{"compound": "Nb₂VPt", "space_group": "P4₂/mmc", "system": "spins alternating (001) planes", "method": "GGA-PBEsol", "magnetic moment [μB/atom]": 0.00}
{"compound": "Li₂TeCl₆", "space_group": "P-31m", "system": "+4.5% uniaxial strain along [1-100]", "method": "HSE06+D3", "lattice constant a [Å]": 6.615, "lattice constant c [Å]": 6.012, "density [g/cm³]": 2.657, "mean distance to the nearest neighbour [Å]": 2.526, "shortest distance from Li to its first shell of neighbours [Å]": 2.525, "longest distance from Li to its first shell of neighbours [Å]": 2.641}
{"compound": "Ba₂FePbO₆", "space_group": "Fm-3m", "method": "GGA-PBEsol", "remark": "not the ground state", "magnetic moment [μB/atom]": 0.35}
{"compound": "Co₅CuTi₆", "space_group": "Cmmm", "system": "+2% biaxial strain in the (100) plane, other dimensions held", "method": "GGA-PBEsol", "mean distance to the nearest neighbour [Å]": 2.572, "shortest distance from Ti to its first shell of neighbours [Å]": 2.560, "longest distance from Ti to its first shell of neighbours [Å]": 2.631}
{"compound": "Sr₂BaBN₃", "space_group": "P4/mmm", "method": "MACE-MPA-0 (machine-learned potential)", "formation energy [eV/atom]": -0.90}
{"compound": "NbMoTi6", "space_group": "P4/mmm", "method": "GGA-PBEsol", "remark": "without LO-TO splitting", "highest zone-center phonon [cm-1]": 280}
{"compound": "Cu2HgPbS3Se", "space_group": "P1", "system": "P1 order with 50% unlike pairs", "method": "GGA-PBEsol", "formation energy [eV/atom]": -0.22}
{"compound": "CaAu2SiS4", "space_group": "I222", "method": "HSE", "formation energy [eV/atom]": -0.85}
{"compound": "Ti4CrN4", "space_group": "I4/m", "system": "+1.2% biaxial strain in the (001) plane", "method": "r²SCAN", "strain normal to the (001) plane [%]": -0.678}
{"compound": "PbMoF₆", "space_group": "P312", "method": "r²SCAN", "formation energy [eV/atom]": -2.65}
{"compound": "HfMnAu₆", "space_group": "C2/m", "system": "+2.4% uniaxial strain along [010]", "method": "HSE", "calculated band gap [eV]": 0.00}
{"compound": "Co2ZrSi2", "space_group": "I4/mmm", "system": "-3% uniaxial strain along [100]", "method": "TPSS", "density of states within about 0.2 eV of the Fermi level [states/eV per atom]": 0.459}
{"compound": "HfSn₃S₆Se₂", "space_group": "P3m1", "method": "rev-vdW-DF2", "formation energy [eV/atom]": -0.76}
{"compound": "TaNb₂Co₈Al", "space_group": "R3m", "system": "-0.5% uniaxial strain along [0001]", "method": "GGA-PBEsol", "mean transverse strain [%]": 0.137}
{"compound": "MnAl3", "space_group": "P42/mnm", "system": "-0.8% biaxial strain in the (001) plane", "method": "PBEsol+DMFT", "calculated band gap [eV]": 0.00, "observed": "unstrained MnAl3 (phase not stated): band gap 0 eV (metallic, no gap)"}
{"compound": "CaYPTe", "space_group": "R3m", "method": "HSE", "formation energy [eV/atom]": -1.73}
{"compound": "Ta₂Co₃Si", "space_group": "P6₃/mmc", "method": "r²SCAN", "elastic constant C33 [GPa]": 493.1, "elastic constant C44 [GPa]": 104.4, "Poisson's ratio (Hill average)": 0.279, "longitudinal speed of sound in a polycrystal [km/s]": 6.005, "transverse speed of sound in a polycrystal [km/s]": 3.325, "elastic Debye temperature [K]": 475.4}
{"compound": "Cd₃Hg₂S₃Te₂", "space_group": "I-4m2", "system": "+2.4% uniaxial strain along [001], other dimensions held", "method": "GGA-PBEsol", "calculated band gap [eV]": 0.00}
{"compound": "Pb₂Ge₃O₈", "space_group": "C2/m", "method": "HSE06+BSE", "refractive index at 589 nm with excitons": 2.191}
{"compound": "C₂H₁₂F₆N₆Ti", "space_group": "C2/m", "method": "SevenNet-0+D3(BJ) (machine-learned potential)", "remark": "without LO-TO splitting", "highest zone-center phonon [cm-1]": 3456}
{"compound": "zinc selenide", "space_group": "R3m", "method": "HSE", "calculated band gap [eV]": 2.36, "observed": "ZnSe (F-43m): band gap 2.7 eV (p-type)"}
{"compound": "HfNiGa", "space_group": "P-62m", "system": "+3% uniaxial strain along [0001], other dimensions held", "method": "r²SCAN", "density of states within about 0.2 eV of the Fermi level [states/eV per atom]": 0.364}
{"compound": "Zr₂WNb₂C₅", "space_group": "R-3m", "method": "PET-OMAD-S (machine-learned potential)", "elastic constant C44 [GPa]": 193.2, "Poisson's ratio (Hill average)": 0.254, "longitudinal speed of sound in a polycrystal [km/s]": 7.317, "transverse speed of sound in a polycrystal [km/s]": 4.204, "elastic Debye temperature [K]": 617.0}
{"compound": "NpCuTe₂", "space_group": "P2₁/c", "method": "PET-OMat-S (machine-learned potential)", "remark": "doubtful: it relaxed to a cell whose proportions differ from the given one's by over 8%", "formation energy [eV/atom]": -0.45}
{"compound": "Sc₂LiAgTe₄", "space_group": "Ima2", "method": "r²SCAN", "formation energy [eV/atom]": -1.14}
{"compound": "strontium metatantalate", "space_group": "C2/m", "system": "+0.5% biaxial strain in the (100) plane", "method": "PBE0", "calculated band gap [eV]": 6.48, "observed": "unstrained SrTa2O6 (orthorhombic, Pnma): band gap 4.4 eV"}
{"compound": "Hf₃Ta₄TiSi₄", "space_group": "Amm2", "method": "r²SCAN", "lattice constant a [Å]": 5.119, "lattice constant b [Å]": 8.853, "lattice constant c [Å]": 8.881, "density [g/cm³]": 11.71, "mean distance to the nearest neighbour [Å]": 2.616, "shortest distance from Ta to its first shell of neighbours [Å]": 2.641}
{"compound": "GeSi₂O₆", "space_group": "C222", "system": "+0.8% biaxial strain in the (001) plane", "method": "mBJ", "calculated band gap [eV]": 7.23}
{"compound": "Cd₅Mg₂Te₇", "space_group": "R3m", "system": "-0.8% uniaxial strain along [0001]", "method": "r²SCAN", "lattice constant a [Å]": 4.632, "lattice constant c [Å]": 78.43, "density [g/cm³]": 5.142, "mean distance to the nearest neighbour [Å]": 2.815, "shortest distance from Cd to its first shell of neighbours [Å]": 2.830, "longest distance from Cd to its first shell of neighbours [Å]": 2.839}
{"compound": "Pt₂Si₃", "space_group": "P6₃/mmc", "system": "+1% uniaxial strain along [11-20]", "method": "WC", "density of states within about 0.2 eV of the Fermi level [states/eV per atom]": 0.293}
{"compound": "Cr₄AgZnS₈", "space_group": "F-43m", "method": "r2SCAN+rVV10", "magnetic moment [μB/atom]": 0.79}
{"compound": "AgGa₂S₃Br", "space_group": "Cm", "system": "on the lattice of AgGa2S3I", "method": "HSE", "calculated band gap [eV]": 2.44}